First-principles data

the SbCl2(PH3) + Cl channel of gas-phase SbCl3(PH3) dissociation was studied in r2SCAN-D4//ωB97X-D3(BJ) (remark: not checked against measurements), where its bond dissociation energy at 0 K equals 3.41 eV.
Within PBE0-D3(BJ)//ωB97X-D3(BJ), the gas-phase dissociation Zr(NMe2)2(OH)2 → Zr(NMe2)2(OH) + OH (remark: not checked against measurements) is found to have a bond dissociation energy at 0 K of 5.23 eV.
Within CCSD(T)//ωB97X-D3(BJ), the AlCl(NC4H8) + Cl channel of gas-phase AlCl2(NC4H8) dissociation (ligand: pyrrolidino) (remark: not checked against measurements) is found to have a bond dissociation energy at 0 K of 5.11 eV.
the CH2ICF2 + F channel of gas-phase CF3CH2I dissociation (parent molecule: 1,1,1-trifluoro-2-iodoethane) was studied in PBE0-D3(BJ)//ωB97X-D3(BJ) (remark: not checked against measurements), where its bond dissociation energy at 0 K equals 4.99 eV.
the gas-phase dissociation GaCl2(OPh) → GaCl(OPh) + Cl was studied in r2SCAN-D4//ωB97X-D3(BJ) (remark: not checked against measurements), where its bond dissociation energy at 0 K equals 4.08 eV.
Within r2SCAN-D4//ωB97X-D3(BJ), the gas-phase dissociation TeO3 → TeO2 + O (remark: not checked against measurements) is found to have a bond dissociation energy at 0 K of 1.99 eV.
Within B2GP-PLYP-D3(BJ)//ωB97X-D3(BJ), the gas-phase dissociation Mo(NtBu)(NH2) → Mo(NH2) + NtBu (remark: not checked against measurements; a structure keeps a stray imaginary mode) is found to have a bond dissociation energy at 0 K of 5.02 eV.
Within PBE0-D3(BJ)//ωB97X-D3(BJ), the gas-phase dissociation ScOCl → ScO + Cl (remark: not checked against measurements) is found to have a bond dissociation energy at 0 K of 4.71 eV.
the gas-phase dissociation Sn(vinyl) → Sn + C2H3 was studied in r2SCAN-D4//ωB97X-D3(BJ) (remark: not checked against measurements; an atom's spin-orbit lowering may be too small), where its bond dissociation energy at 0 K equals 2.50 eV.
Within ωB97M-V//ωB97X-D3(BJ), the CF3C(O)C(CF3)2 + F channel of gas-phase C5F10O dissociation (parent molecule: perfluoro(3-methyl-2-butanone)) (remark: not checked against measurements) is found to have a bond dissociation energy at 0 K of 4.44 eV.
Within ωB97M-V//ωB97X-D3(BJ), the gas-phase dissociation Hdmamp → dmamp + H (parent molecule: 1-dimethylamino-2-methyl-2-propanol, dmamp: 1-dimethylamino-2-methyl-2-propoxyl radical) (remark: not checked against measurements) is found to have a bond dissociation energy at 0 K of 4.46 eV.
the CF3CO2 + H channel of gas-phase CF3COOH dissociation (parent molecule: trifluoroacetic acid) was studied in ωB97M-V//ωB97X-D3(BJ) (remark: not checked against measurements), where its bond dissociation energy at 0 K equals 4.85 eV.
the gas-phase dissociation Ir(CO)(CNMe) → Ir(CO) + CNMe (CNMe: methyl isocyanide) was studied in ωB97M-V//ωB97X-D3(BJ) (remark: not checked against measurements), where its bond dissociation energy at 0 K equals 2.27 eV.
the gas-phase dissociation SnCl3(OEt) → SnCl2(OEt) + Cl was studied in PBE0-D3(BJ)//ωB97X-D3(BJ) (remark: not checked against measurements), where its bond dissociation energy at 0 K equals 3.51 eV.
Within PBE0-D3(BJ)//ωB97X-D3(BJ), the WF + H channel of gas-phase WHF dissociation (remark: not checked against measurements) is found to have a bond dissociation energy at 0 K of 2.99 eV.
Within B2GP-PLYP-D3(BJ)//ωB97X-D3(BJ), the gas-phase dissociation Mo(NMe2) → Mo + NMe2 (remark: not checked against measurements) is found to have a bond dissociation energy at 0 K of 2.33 eV.
Within ωB97M-V//ωB97X-D3(BJ), the gas-phase dissociation TaO(OMe)2 → TaO(OMe) + OCH3 (remark: not checked against measurements; spin-contaminated) is found to have a bond dissociation energy at 0 K of 4.95 eV.
Within r2SCAN-D4//ωB97X-D3(BJ), the gas-phase dissociation SnH2(NMe2)2 → SnH(NMe2)2 + H (remark: not checked against measurements) is found to have a bond dissociation energy at 0 K of 2.69 eV.
Within CCSD(T)//ωB97X-D3(BJ), the gas-phase dissociation AlMe(NHMe) → AlMe + NHMe (remark: not checked against measurements) is found to have a bond dissociation energy at 0 K of 2.65 eV.
Within PBE0-D3(BJ)//ωB97X-D3(BJ), the AsCl2 + Cl channel of gas-phase AsCl3 dissociation (remark: not checked against measurements) is found to have a bond dissociation energy at 0 K of 3.15 eV.
Within ωB97M-V//ωB97X-D3(BJ), the gas-phase dissociation As(iPr)Cl2 → AsCl2 + iPr (remark: not checked against measurements) is found to have a bond dissociation energy at 0 K of 2.50 eV.
the unimolecular gas-phase decomposition of CF3CH2OH to CF3CH2 + OH (parent molecule: 2,2,2-trifluoroethanol) was studied in CCSD(T)//ωB97X-D3(BJ) (remark: not checked against measurements), where its bond dissociation energy at 0 K equals 4.02 eV.
Within r2SCAN-D4//ωB97X-D3(BJ), the gas-phase dissociation AlH2(SiMe3) → AlH(SiMe3) + H (remark: not checked against measurements) is found to have a bond dissociation energy at 0 K of 3.30 eV.
Within PBE0-D3(BJ)//ωB97X-D3(BJ), the GaCl(OSiH3) + Cl channel of gas-phase GaCl2(OSiH3) dissociation (remark: not checked against measurements) is found to have a bond dissociation energy at 0 K of 4.11 eV.